Task: estimate the r2SCAN shifted to the HSE06 gap result for monoclinic Au3P11 (Cm).
Answer: refractive index at 589 nm (nearly perpendicular to the bc plane) 4.72, refractive index at 589 nm (along b) 4.74 and refractive index at 589 nm (at 6° from c) 5.04

Task: estimate the r2SCAN+U shifted to the HSE06 gap result for tetragonal Mg2ZnMnO4 (I-42m).
Answer: refractive index at 589 nm (across c) 1.86 and refractive index at 589 nm (along c) 1.85